Calculated properties

At the HISS level, F on O's site next to interstitial F in InGaZnO4 [P2/m] (with its cations ordered, on the O site with 2 Ga + 2 Zn neighbours at a mean 1.99 Å, net spin 1 μB at charge +1 and 0 μB at charge 0) shows a mass-weighted displacement ΔQ between the charge states (+1/0) of 4.14 amu^½ Å and a largest displacement of an atom between the charge states (+1/0) of 0.40 Å.

At the r2SCAN level, a Sn dopant on a Zn site in zinc oxide (ZnO) (net spin 0 μB at charge +2 and 1 μB at charge +1) (remark: one charge would lose its carrier to a band; depends on the cell's size) shows a mass-weighted displacement ΔQ between the charge states (+2/+1) of 0.82 amu^½ Å and a largest displacement of an atom between the charge states (+2/+1) of 0.06 Å.

According to HSE06, a Zn dopant on an Al site next to an Al vacancy in aluminum nitride (AlN) (net spin 3 μB at charge -1 and 2 μB at charge -2) (remark: the spin is unsure; the pair isn't bound at some charges) has a mass-weighted displacement ΔQ between the charge states (-1/-2) of 1.05 amu^½ Å and a largest displacement of an atom between the charge states (-1/-2) of 0.11 Å.

According to HSE06, Zn_Si near the interface of an a-SiO$_2$ layer on a-InGaZnO$_4$ (model #2) (1.6 Å into the amorphous SiO2 from interface 2, at a site bonded to 4 O) (remark: one site in one model; includes a wider rearrangement of the stack; involves a charge at which the stack's own anions bond to each other; not converged with the cell's size; this method missed its lab check; includes rebonding) has a mass-weighted displacement ΔQ between the charge states (+2/+1) of 22.2 amu^½ Å.

At the HSE06 level, a native O interstitial in ordered Hf$_{0.5}$Zr$_{0.5}$O$_2$ [Pc, #7] (net spin 0 μB at charge +2 and 1 μB at charge +1, in a metastable form at charge +1) (remark: one charge is never the lowest (negative U)) shows a mass-weighted displacement ΔQ between the charge states (+2/+1) of 3.68 amu^½ Å and a largest displacement of an atom between the charge states (+2/+1) of 0.42 Å.

At the HSE06 level, W on Hf's site in HfO2 [Pca21] (net spin 1 μB at charge +1 and 2 μB at charge 0) shows a mass-weighted displacement ΔQ between the charge states (+1/0) of 1.67 amu^½ Å and a largest displacement of an atom between the charge states (+1/0) of 0.10 Å.

According to DD-r2SCAN, an In-on-P antisite defect in indium phosphide (InP) (net spin 3 μB at charge +1 and 2 μB at charge 0) has a mass-weighted displacement ΔQ between the charge states (+1/0) of 3.09 amu^½ Å and a largest displacement of an atom between the charge states (+1/0) of 0.12 Å.

At the HISS level, a N dopant on an O site in tetragonal rutile tin dioxide (net spin 0 μB at charge +5 and 1 μB at charge +4) (remark: it has rearranged away from the named sites; the same atoms are lower as another defect; an unsure charge correction) shows a mass-weighted displacement ΔQ between the charge states (+5/+4) of 3.82 amu^½ Å and a largest displacement of an atom between the charge states (+5/+4) of 0.22 Å.

According to DD-r2SCAN, a Mo dopant on a Ga site in β-gallium oxide [C2/m, #12] (on the Ga site with 6 O neighbours at a mean 2.00 Å, net spin 2 μB at charge +1 and 3 μB at charge 0) has a mass-weighted displacement ΔQ between the charge states (+1/0) of 1.47 amu^½ Å and a largest displacement of an atom between the charge states (+1/0) of 0.11 Å.

At the HISS level, a vacancy of O next to interstitial H in α-quartz SiO2 [P3221] (net spin 0 μB at charge +1 and 1 μB at charge 0) (remark: one charge is never the lowest (negative U)) shows a mass-weighted displacement ΔQ between the charge states (+1/0) of 9.87 amu^½ Å and a largest displacement of an atom between the charge states (+1/0) of 0.83 Å.

According to DD-r2SCAN, a Be dopant on a Si site next to a Mg dopant on a Si site in 4H-silicon carbide (on the quasi-cubic site of Si and the quasi-cubic site of Si, net spin 0 μB at charge -2 and 1 μB at charge -3, in a metastable form at charge -3) (remark: the spin is unsure; the pair isn't bound at some charges) has a mass-weighted displacement ΔQ between the charge states (-2/-3) of 0.98 amu^½ Å and a largest displacement of an atom between the charge states (-2/-3) of 0.21 Å.

At the HSE06+D3(BJ) level, an O vacancy near the a-Al$_2$O$_3$/monolayer-MoS$_2$ interface (1.5 Å into the amorphous Al2O3 from interface 1, at a site bonded to 3 Al) (remark: one site in one model; one charge is only metastable; includes a wider rearrangement of the stack; not converged with the cell's size; a lower structure may be missing; this method missed its lab check; includes rebonding) shows a mass-weighted displacement ΔQ between the charge states (+2/0) of 14.1 amu^½ Å.

According to HISS, a vacancy of O in wurtzite BeO [P63mc] (net spin 0 μB at charge +2 and 1 μB at charge +1) has a mass-weighted displacement ΔQ between the charge states (+2/+1) of 1.81 amu^½ Å and a largest displacement of an atom between the charge states (+2/+1) of 0.37 Å.

According to HSE06, Zr on Y's site in cubic Y2O3 [Ia-3] (on the Y site with 6 O neighbours at a mean 2.28 Å, net spin 1 μB at charge 0 and 0 μB at charge -1, in a metastable form at charge 0) has a mass-weighted displacement ΔQ between the charge states (0/-1) of 3.21 amu^½ Å and a largest displacement of an atom between the charge states (0/-1) of 0.30 Å.

At the DD-r2SCAN level, a C dopant on a Si site next to a Ge vacancy in zinc-blende Si$_{0.5}$Ge$_{0.5}$ (an ordered alloy, net spin 0 μB at charge 0 and 1 μB at charge -1) (remark: the same atoms are lower as another defect; the spin is unsure; may be a broken-symmetry spin state) shows a mass-weighted displacement ΔQ between the charge states (0/-1) of 5.41 amu^½ Å and a largest displacement of an atom between the charge states (0/-1) of 0.52 Å.

At the DD-r2SCAN level, Co on Ti's site in rutile TiO2 [P42/mnm] (net spin 3 μB at charge +2 and 2 μB at charge +1) (remark: the same atoms are lower as another defect; one charge is never the lowest (negative U); depends on the cell's size) shows a mass-weighted displacement ΔQ between the charge states (+2/+1) of 3.66 amu^½ Å and a largest displacement of an atom between the charge states (+2/+1) of 0.22 Å.

At the HSE06 level, V_O near the interfaces of a Hf$_{0.5}$Zr$_{0.5}$O$_2$/SiO$_2$ bilayer on Si(001) (2.2 Å into the amorphous SiO2 from interface 4, the lower (001) face of Si against SiO2, at a site bonded to 2 Si) (remark: one site in one model; one charge is only metastable; this method missed its lab check; includes rebonding) shows a mass-weighted displacement ΔQ between the charge states (+1/0) of 11.7 amu^½ Å.

According to HSE06, a Nb dopant on a Zr site in monoclinic zirconia (net spin 1 μB at charge 0 and 2 μB at charge -1) has a mass-weighted displacement ΔQ between the charge states (0/-1) of 1.37 amu^½ Å and a largest displacement of an atom between the charge states (0/-1) of 0.13 Å.

According to DD-r2SCAN, a F dopant on an O site in A-lanthanum oxide (on the O site with 6 La neighbours at a mean 2.73 Å, net spin 1 μB at charge 0 and 0 μB at charge -1, in a metastable form at charge -1) has a mass-weighted displacement ΔQ between the charge states (0/-1) of 2.34 amu^½ Å and a largest displacement of an atom between the charge states (0/-1) of 0.08 Å.

According to HSE06, a S dopant on an As site next to an As vacancy in gallium arsenide (GaAs) (net spin 1 μB at charge +1 and 0 μB at charge 0) (remark: one charge is never the lowest (negative U)) has a mass-weighted displacement ΔQ between the charge states (+1/0) of 10.97 amu^½ Å and a largest displacement of an atom between the charge states (+1/0) of 0.88 Å.

According to HSE06, interstitial H defect near the a-SiO$_2$/β-Ga$_2$O$_3$ interface with ($\bar{2}$01) orientation (5.9 Å into the amorphous SiO2 from interface 2, bonded to 1 O at charge +1, bonded to 1 Si at charge -1) (remark: one site in one model; includes a wider rearrangement of the stack; not converged with the cell's size; its depth differs with its charge; this method missed its lab check; includes rebonding) has a mass-weighted displacement ΔQ between the charge states (+1/-1) of 19.7 amu^½ Å.

At the r2SCAN level, an Au dopant on a Zn site in zinc selenide (ZnSe) (net spin 2 μB at charge +1 and 1 μB at charge 0) shows a mass-weighted displacement ΔQ between the charge states (+1/0) of 3.67 amu^½ Å and a largest displacement of an atom between the charge states (+1/0) of 0.17 Å.

At the HSE06 level, interstitial oxygen near the interface between amorphous HfO$_2$ and the underlying amorphous InGaZnO$_4$ (0.8 Å into the amorphous InGaZnO4 from interface 2, bonded to 1 Hf + 1 In + 1 O at charge +1, bonded to 1 Ga + 2 Hf at charge -2) (remark: one site in one model; one charge is only metastable; the glass itself may hold the carrier; includes a wider rearrangement of the stack; the defect moves or rebonds away from this site; its depth differs with its charge; this method missed its lab check; includes rebonding) shows a mass-weighted displacement ΔQ between the charge states (0/-1) of 25.1 amu^½ Å.

According to HSE06, a Ge vacancy near the relaxed Si$_{0.25}$Ge$_{0.75}$(001)/SiO$_2$ interface (3.3 Å into the Si0.25Ge0.75 from interface 2, at a site bonded to 3 Ge + 1 Si) (remark: one site in one model; the defect moves or rebonds away from this site; a nearby site is lower; a lower state of another sort isn't counted; its rebonding leaves an atom further out short of a bond; not converged with the cell's size; this method missed its lab check; includes rebonding) has a mass-weighted displacement ΔQ between the charge states (-2/-4) of 22.2 amu^½ Å.

According to HSE06, interstitial N near the interface of amorphous Al2O3 on amorphous InGaZnO4 (1.1 Å into the amorphous InGaZnO4 from interface 1, bonded to 1 Ga + 2 O at charge +3, bonded to 1 Al + 1 Ga + 1 O + 1 Zn at charge -1) (remark: one site in one model; the glass itself may hold the carrier; a lower electronic state wasn't relaxed; not converged with the cell's size; this method missed its lab check; includes rebonding) has a mass-weighted displacement ΔQ between the charge states (+3/+1) of 20.2 amu^½ Å.

At the HSE06 level, an interstitial H atom next to a native N interstitial in gallium nitride (GaN) (net spin 1 μB at charge +1 and 0 μB at charge 0) shows a mass-weighted displacement ΔQ between the charge states (+1/0) of 2.25 amu^½ Å and a largest displacement of an atom between the charge states (+1/0) of 0.29 Å.

According to HISS, the P–vacancy pair (E center) in germanium (Ge) (net spin 1 μB at charge -2 and 0 μB at charge -3) has a mass-weighted displacement ΔQ between the charge states (-2/-3) of 2.76 amu^½ Å and a largest displacement of an atom between the charge states (-2/-3) of 0.13 Å.

According to HSE06, a Ni dopant on a Mg site in magnesium oxide (MgO) (net spin 2 μB at charge 0 and 1 μB at charge -1) has a mass-weighted displacement ΔQ between the charge states (0/-1) of 1.40 amu^½ Å and a largest displacement of an atom between the charge states (0/-1) of 0.16 Å.

According to r2SCAN, a Co dopant on a Zn site in cubic zinc sulfide (net spin 3 μB at charge 0 and 2 μB at charge -1) has a mass-weighted displacement ΔQ between the charge states (0/-1) of 2.08 amu^½ Å and a largest displacement of an atom between the charge states (0/-1) of 0.15 Å.

According to HSE06, interstitial H near the interface of amorphous ZrO2 on amorphous Al2O3 (4.7 Å into the amorphous Al2O3 from interface 2, bonded to 1 O at charge +1, bonded to 2 Al at charge -1) (remark: one site in one model; its depth differs with its charge; this method missed its lab check; includes rebonding) has a mass-weighted displacement ΔQ between the charge states (+1/-1) of 8.4 amu^½ Å.

According to r2SCAN, interstitial Fe in α-Al2O3 [R-3c] (net spin 1 μB at charge +3 and 0 μB at charge +2) (remark: the spin is unsure; a lower electronic state was found) has a mass-weighted displacement ΔQ between the charge states (+3/+2) of 1.00 amu^½ Å and a largest displacement of an atom between the charge states (+3/+2) of 0.07 Å.

According to HSE06+D3(BJ), an O vacancy near the a-HfO$_2$/monolayer-WSe$_2$ interface (4.6 Å into the amorphous HfO2 from interface 1, at a site bonded to 4 Hf) (remark: one site in one model; a lower structure may be missing; this method missed its lab check; includes rebonding) has a mass-weighted displacement ΔQ between the charge states (+2/0) of 17.6 amu^½ Å.